Within transition-state theory on rev-vdW-DF2//r²SCAN+rVV10, the etch step (*Si)(*SiH)SiCl2 → the surface without it + SiCl2(g) (SiCl2 leaving; once the site has reacted with 1 HCl) on Si(110), with one H on each top Si atom (1.25 nm² cell) (remark: r2SCAN+rVV10 missed its lab check on barriers) is found to have a log10(k/s⁻¹) for barrier crossing at 25 °C of -8.9, a log10(k/s⁻¹) for barrier crossing at 250 °C of 1.0 and a log10(k/s⁻¹) for barrier crossing at 600 °C of 6.2.

The etch step (*O)SiF3 + H2O(g) + H2O(g) → *OH + H2O(g) + SiF3(OH)(g) (H2O breaking the last Si-O back bond, with a second H2O as the proton's relay; once the site has reacted with 2 HF) on a-SiO2 (4.1 OH/nm²) (at the Si that starts bonded to F at 1.56, F at 1.57, F at 1.57 and O at 1.60 Å, whose 1.60 Å bond breaks, 1.45 nm² cell) was studied in transition-state theory on rev-vdW-DF2//r²SCAN+rVV10 (remark: r2SCAN+rVV10 missed its lab check on barriers; one patch of a glass that a learned potential made; one site of one small amorphous model; the products lie above the transition state; the surface is metastable, as it has a lower form), where its log base 10 of the per-second reaction rate constant of the adsorbed species at 25 °C equals 3.5, its log base 10 of the per-second reaction rate constant of the adsorbed species at 250 °C equals 8.1 and its log base 10 of the per-second reaction rate constant of the adsorbed species at 600 °C equals 10.6.

Within transition-state theory on rev-vdW-DF2//r²SCAN+rVV10, the reaction NH3(g) → NH2* + H* (dissociative adsorption; NH2 goes to the In atom and H to the N atom) at two bonded surface atoms (bare In and bare N) on bare InN(10-10) (1.61 nm² cell) (remark: r2SCAN+rVV10 missed its lab check on barriers) is found to have a log10[k(400 °C)/s⁻¹], starting from the adsorbed state of 8.2, a log10[k(550 °C)/s⁻¹], starting from the adsorbed state of 9.2 and a log10[k(700 °C)/s⁻¹], starting from the adsorbed state of 9.8.

The etch step *RhBr2 + *Br → RhBr3(g) (the Rh is an adatom, and takes Br from the terrace) on Rh(111) with a terrace Br density of 1.0 per nm² (0.99 nm² cell) was studied in transition-state theory on rev-vdW-DF2//r²SCAN+rVV10 (remark: not checked against measurements; a higher saddle may lie on the way; its electronic state is in doubt; r2SCAN+rVV10's magnetism here may be an artefact; the products lie above the transition state), where its log10 of the rate constant for crossing the barrier (in s⁻¹) at 25 °C equals 7.2, its log10 of the rate constant for crossing the barrier (in s⁻¹) at 250 °C equals 9.6 and its log10 of the rate constant for crossing the barrier (in s⁻¹) at 600 °C equals 10.8.

Within transition-state theory on ωB97M-V//r²SCAN+rVV10, the ligand transfer F* + AlCl(CH3)2 → CH3* + AlFCl(CH3), which hands CH3 to a top La atom (originally bonded to 9 F) on LaF3(0001) (1.33 nm² cell) (remark: r2SCAN+rVV10 missed its lab check on barriers; a higher saddle may lie on the way; a lower path may exist; the products lie above the transition state) is found to have a log10 of the kinetic constant in s⁻¹ for the adsorbed molecule passing over the barrier at 150 °C of -14.6, a log10 of the kinetic constant in s⁻¹ for the adsorbed molecule passing over the barrier at 250 °C of -9.5 and a log10 of the kinetic constant in s⁻¹ for the adsorbed molecule passing over the barrier at 350 °C of -6.1.

Within transition-state theory on RPBE//r²SCAN+rVV10, the reaction Co(C5H5)(CO)* → Co(C5H5)* + CO* (further dissociation; following CoCp(CO)2 → Co(C5H5)(CO)* + CO*; the grafted Co is bonded to three Ru of the surface) on pristine Ru(0001) surface (1.01 nm² cell) (remark: not checked against measurements; a structure isn't fully relaxed; its electronic state is in doubt) is found to have a log10 of the rate constant in s⁻¹ at 100 °C of 8.5, a log10 of the rate constant in s⁻¹ at 200 °C of 9.5, a log10 of the rate constant in s⁻¹ at 300 °C of 10.1 and a log10 of the rate constant in s⁻¹ at 400 °C of 10.6.

The reaction H* + H* → H2(g) (recombinative desorption) at the two atoms of one dimer (Ge-H and Si-H) on otherwise clean Ge(001)-(2×1) surface (2.56 nm² cell) was studied in transition-state theory on rev-vdW-DF2//r²SCAN+rVV10 (remark: r2SCAN+rVV10 missed its lab check on barriers; a higher saddle may lie on the way; other bonds change too; the surface rearranged as it relaxed), where its log10 of the rate constant in s⁻¹ at 300 °C equals -1.3, its log10 of the rate constant in s⁻¹ at 400 °C equals 0.9 and its log10 of the rate constant in s⁻¹ at 500 °C equals 2.6.

Within transition-state theory on HSE06-D3(BJ)//r²SCAN+rVV10, the reaction Cl* + H* → HCl(g) (recombinative desorption) at neighbouring atoms of two dimers in one row (Ge-Cl and Ge-H) on otherwise clean Ge(001)-2×1 in which the first atom's dimer partner is one B atom (2.56 nm² cell) (remark: r2SCAN+rVV10 missed its lab check on barriers; the products lie above the transition state) is found to have a log10 of the rate constant in s⁻¹ at 300 °C of -1.4, a log10 of the rate constant in s⁻¹ at 400 °C of 0.8 and a log10 of the rate constant in s⁻¹ at 500 °C of 2.4.

The reaction Al(CH3)3(g) → Al(CH3)2* + CH3* (dissociative adsorption; Al(CH3)2 goes to the P atom and CH3 to the In atom) at two bonded surface atoms (bare In and bare P) on bare InP (110) surface (1.47 nm² cell) was studied in transition-state theory on HSE06-D3(BJ)//r²SCAN+rVV10 (remark: r2SCAN+rVV10 missed its lab check on barriers), where its base-10 log of the elementary-step rate constant, in s⁻¹, from the adsorbed initial state at 400 °C equals 10.4, its base-10 log of the elementary-step rate constant, in s⁻¹, from the adsorbed initial state at 550 °C equals 11.0 and its base-10 log of the elementary-step rate constant, in s⁻¹, from the adsorbed initial state at 700 °C equals 11.4.

The reaction O-AlMe(OiPr)* → O-AlMe(OH)* + MeCH=CH2 (alkene elimination; following O-H* + AlMe2(OiPr) → O-AlMe(OiPr)* + CH4; the grafted Al is bonded to one O and one OH of the surface) on hydroxylated α-Al2O3(0001) with 15.3 bridging OH/nm² (1.37 nm² cell) was studied in transition-state theory on RPBE//r²SCAN+rVV10 (remark: not checked against measurements), where its log10 of the rate constant in s⁻¹ at 100 °C equals -15.8, its log10 of the rate constant in s⁻¹ at 200 °C equals -9.8, its log10 of the rate constant in s⁻¹ at 300 °C equals -5.8 and its log10 of the rate constant in s⁻¹ at 400 °C equals -3.0.

The reaction SiH2CH3* → SiH* + CH4(g) (elimination from an adsorbed fragment; the group's CH3 leaves with one of its own H atoms) at two bonded surface atoms (Ge-SiH2CH3 and Ge-H) on otherwise H-covered Ge(110) (1.36 nm² cell) was studied in transition-state theory on r²SCAN+rVV10 (remark: not checked against measurements), where its common logarithm of the rate constant in s⁻¹ for going from the path's initial state over the barrier at 300 °C equals -10.5, its common logarithm of the rate constant in s⁻¹ for going from the path's initial state over the barrier at 400 °C equals -6.9 and its common logarithm of the rate constant in s⁻¹ for going from the path's initial state over the barrier at 500 °C equals -4.3.

Within transition-state theory on RPBE//r²SCAN+rVV10, the reaction CH3* + H* → CH4(g) (recombinative desorption) at two bonded surface atoms (Ga-CH3 and As-H) on otherwise clean GaAs(111)A-2×2 (1.66 nm² cell) (remark: r2SCAN+rVV10 missed its lab check on barriers; a higher saddle may lie on the way) is found to have a log10 of the rate constant in s⁻¹ at 400 °C of 2.7, a log10 of the rate constant in s⁻¹ at 550 °C of 4.6 and a log10 of the rate constant in s⁻¹ at 700 °C of 5.9.

The reaction AlCl3(g) → AlCl2* + Cl* (dissociative adsorption; AlCl2 goes to the N rest atom and Cl to the Ga adatom) at an adatom and the nearest rest atom (bare Ga and bare N) on clean GaN(000-1) 2x2, Ga adatom model (1.05 nm² cell) was studied in transition-state theory on RPBE//r²SCAN+rVV10 (remark: r2SCAN+rVV10 missed its lab check on barriers), where its log10[k(700 °C)/s⁻¹], starting from the adsorbed state equals 11.1, its log10[k(900 °C)/s⁻¹], starting from the adsorbed state equals 11.5 and its log10[k(1100 °C)/s⁻¹], starting from the adsorbed state equals 11.8.

The reaction C3H8(g) → CH(CH3)2* + H* (dissociative adsorption) at two neighbouring atoms of a step's edge (bare Si and bare Si) on stepped 4H-SiC(000-1) surface with bilayer steps, H-terminated except at the reaction site (2.62 nm² cell) was studied in transition-state theory on ωB97M-V//r²SCAN+rVV10 (remark: r2SCAN+rVV10 missed its lab check on barriers; a spin crossing wasn't calculated; a structure isn't fully relaxed), where its log10[k(1100 °C)/s⁻¹], starting from the adsorbed state equals 10.7.

Within transition-state theory on HSE06-D3(BJ)//r²SCAN+rVV10, the etch step (*N)2(*NH)SiH + HF(g) + H2O(g) → (*N)2SiHF···*NH2 + H2O(g) (HF adding across the Si-N back bond (to *NH), with H2O as the proton's relay) on β-Si3N4(0001) surface with 6.0 NH2 groups and 6.0 NH groups per nm² (1.50 nm² cell) (remark: r2SCAN+rVV10 missed its lab check on barriers; the products lie above the transition state) is found to have a log base 10 of the per-second reaction rate constant of the adsorbed species at 25 °C of -1.2, a log base 10 of the per-second reaction rate constant of the adsorbed species at 250 °C of 4.4 and a log base 10 of the per-second reaction rate constant of the adsorbed species at 600 °C of 7.4.